DFT results

Crystal & Space group & System & Functional & Remark & Result & measured \\
\hline
Mg2CoSn & P63/mmc & +2% uniaxial strain along [11-20] & v2-sregTM & - & DOS within ~0.2 eV of EF 0.595 states/eV per atom & - \\
Ti4AuC2S & P-6m2 & lattice fixed to that of V4AuC2S & DFT-r2SCAN & - & room-temperature resistivity 58 micro-ohm cm & - \\
In6P4SbAs & Cm & -1.5% biaxial strain in the (010) plane & DFT-r2SCAN & - & average volume per atom 27 Å^3/atom & - \\
Ti3MoSi2 & Fmm2 & uniaxial [010] strain of +1% & DFT (LDA) & - & average volume per atom 14 Å^3/atom & - \\
Ba2La2Cu2S4TeSe & Amm2 & - & DFT-r2SCAN & - & average volume per atom 28 Å^3/atom & - \\
SnPtO4 & Fdd2 & - & WC & - & ΔEf -1.1 eV atom⁻¹ & - \\
ScGa2AlN4 & P2/m & - & DFT-r2SCAN & - & ΔEf -1.0 eV atom⁻¹ & - \\
InGaBAlP4 & Pm & uniaxial [001] strain of -3.6% & DFT-HSE06 & - & lattice constant a 6.533 Å; b-axis length 3.810 Å; unit-cell parameter c 6.405 Å; density ρ 3.801 g cm⁻³; mean nearest-neighbour (NN) spacing 2.188 Å; minimum first-shell distance around P 1.977 Å & - \\
GaAl2P2Sb & I-4m2 & - & DFT-PBEsol & doubtful & mean high-frequency relative permittivity 10.96; long-wavelength index of refraction (isotropic average) 3.311 & - \\
Sr4CdHgAs4 & Cm & -0.5% (001) biaxial strain & DFT-r2SCAN & - & calculated energy gap 0.6 eV & - \\
Cd2ZnHgTe4 & Pm & - & mBJ & - & average electron effective mass 0.12 m_0 & - \\
Li2CrOBr5 & Cm & - & vdW-DF-cx & doubtful & average electron effective mass 3.08 m_0 & - \\
CsRbSnBrCl3I2 & C2 & - & DFT-PBEsol & - & ΔEf -1.4 eV atom⁻¹ & - \\
Ga4PAsSb2 & Pmm2 & +1.5% uniaxial strain along [010] & DFT-PBEsol & without LO-TO splitting & highest-frequency Γ mode without LO–TO splitting 316 cm^-1 & - \\
Ga3AlSb2As2 & Pmm2 & - & DFT-r2SCAN & - & density ρ 5.063 g cm⁻³; mean nearest-neighbour (NN) spacing 2.529 Å; lattice constant a 4.181 Å; b-axis length 4.182 Å; unit-cell parameter c 11.81 Å; average nearest-neighbor distance at the 4-coordinate Sb site 2.621 Å & - \\
NaCl-type SrO & - & - & DFT-PBEsol & - & calculated energy gap 3.2 eV & band gap = 5.8 eV \\